First-principles data

With HSE06 ΔSCF on r2SCAN geometries, we obtain for a Ga atom (with a share of the trapped electrons; neighbours O at 1.83, 1.90 and 1.99 Å; nearest metal In at 2.57 Å; 2.92 Å from the defect) at interstitial H (charge -1; as a hydroxyl; nearest metals Zn at 2.4 Å, Zn at 2.5 Å, Zn at 2.8 Å, In at 2.9 Å and Ga at 2.9 Å) in amorphous In-Ga-Zn-O (In:Ga:Zn = 1:3:2) (remark: not checked against measurements; a learned potential made the glass; metals trap two of the electrons, and in HSE06 such forms are almost never as stable as charge +1; without the cell's charged background, about 0.2 eV higher per unit of positive charge) a Ga 2p core-level binding energy shift relative to the Ga average in the defect-free film of -0.58 eV.
Calculations on a H interstitial paired with a Cl substitutional on O (H_i–Cl_O) in α-Al2O3 (space group R-3c, rhombohedral) (charge +2, C1 symmetry, local vibrational mode: the 3rd highest of 3, a bend or wag of H across its bond to O) with HSE06 at r2SCAN's lattice yield a mode frequency (harmonic) of 971 cm⁻¹.